Computed values

1. Rh₂Zn₂Ge (space group P4/mbm, tetragonal): DFT-r2SCAN imaginary part of the interband dielectric function at 0.5 eV 36, imaginary part of the interband dielectric function at 0.75 eV 19, imaginary part of the interband dielectric function at 1 eV 13, imaginary part of the interband dielectric function at 1.25 eV 7.6, imaginary part of the interband dielectric function at 1.5 eV 8.3, imaginary part of the interband dielectric function at 2 eV 13
2. Zr₃Pd₂In₃ (space group P6̄2m, hexagonal): DFT-r2SCAN imaginary part of the interband dielectric function at 3 eV 15, imaginary part of the interband dielectric function at 5 eV 11
3. Sc₃CuSi₂ (space group Pnma, orthorhombic): DFT-r2SCAN imaginary part of the interband dielectric function at 0.5 eV 47, imaginary part of the interband dielectric function at 0.75 eV 27, imaginary part of the interband dielectric function at 1 eV 27, imaginary part of the interband dielectric function at 1.25 eV 30, imaginary part of the interband dielectric function at 1.5 eV 25, imaginary part of the interband dielectric function at 2 eV 18
4. CaMgSi2 (space group Pnma): DFT-r2SCAN imaginary part of the interband dielectric function at 0.5 eV 46, imaginary part of the interband dielectric function at 0.75 eV 32, imaginary part of the interband dielectric function at 1 eV 20, imaginary part of the interband dielectric function at 1.25 eV 14, imaginary part of the interband dielectric function at 1.5 eV 11, imaginary part of the interband dielectric function at 2 eV 12
5. YFe₄B (space group P6/mmm, hexagonal): DFT-r2SCAN imaginary part of the interband dielectric function at 3 eV 14, imaginary part of the interband dielectric function at 5 eV 6.4
6. LaTi₂Al₂₀ (space group Fd3̄m, cubic): DFT-r2SCAN imaginary part of the interband dielectric function at 0.5 eV 121, imaginary part of the interband dielectric function at 0.75 eV 152, imaginary part of the interband dielectric function at 1 eV 103, imaginary part of the interband dielectric function at 1.25 eV 74, imaginary part of the interband dielectric function at 1.5 eV 45, imaginary part of the interband dielectric function at 2 eV 27
7. La4IrSn3 (space group Pmm2): DFT-r2SCAN imaginary part of the interband dielectric function at 0.5 eV 44, imaginary part of the interband dielectric function at 0.75 eV 35, imaginary part of the interband dielectric function at 1 eV 27, imaginary part of the interband dielectric function at 1.25 eV 20, imaginary part of the interband dielectric function at 1.5 eV 17, imaginary part of the interband dielectric function at 2 eV 16
8. CuAg₅ (space group Cm, monoclinic): DFT-r2SCAN imaginary part of the interband dielectric function at 0.5 eV 16, imaginary part of the interband dielectric function at 0.75 eV 4.0, imaginary part of the interband dielectric function at 1 eV 1.8, imaginary part of the interband dielectric function at 1.25 eV 1.4, imaginary part of the interband dielectric function at 1.5 eV 1.7, imaginary part of the interband dielectric function at 2 eV 2.6
9. Ti2VPtC (space group P4/mmm): DFT-r2SCAN imaginary part of the interband dielectric function at 3 eV 19, imaginary part of the interband dielectric function at 5 eV 9.8
10. Ca₂Rh₅AgB₂ (space group P4/mbm, tetragonal): DFT-r2SCAN imaginary part of the interband dielectric function at 3 eV 11, imaginary part of the interband dielectric function at 5 eV 6.6
11. La₂CuAu₃Si₄ (space group P4̄m2, tetragonal): DFT-r2SCAN imaginary part of the interband dielectric function at 0.5 eV 44, imaginary part of the interband dielectric function at 0.75 eV 31, imaginary part of the interband dielectric function at 1 eV 30, imaginary part of the interband dielectric function at 1.25 eV 19, imaginary part of the interband dielectric function at 1.5 eV 16, imaginary part of the interband dielectric function at 2 eV 18
12. Ta₂Nb₁₀RuAu₃ (space group Pmmm, orthorhombic): DFT-r2SCAN imaginary part of the interband dielectric function at 3 eV 16, imaginary part of the interband dielectric function at 5 eV 9.6